First-principles data

With HSE, we obtain for ZrRu6Si5 (space group Cmmm) a formation energy of -0.9 eV/atom.

With SG4, we obtain for tetragonal HgIrLi<sub>2</sub> (space group No. 139) (remark: doubtful) a mean Fermi velocity of 6.199 10⁵ m/s.

With SevenNet-0 (machine-learned potential), we obtain for tetragonal CuTl<sub>5</sub> (space group No. 123) (remark: without LO-TO splitting) a highest zone-center phonon of 61 cm-1.

Calculations on tetragonal MnAu<sub>2</sub> (space group No. 139) with HISS yield an elastic constant C13 of 100.3 GPa, an elastic constant C33 of 173.6 GPa, an elastic constant C44 of 57.10 GPa, a largest spin moment on one atom of 4.527 μB and a Poisson's ratio (Hill average) of 0.379. In experiments on it, the ordered moment is 3 μB (CaC2 type, for Mn).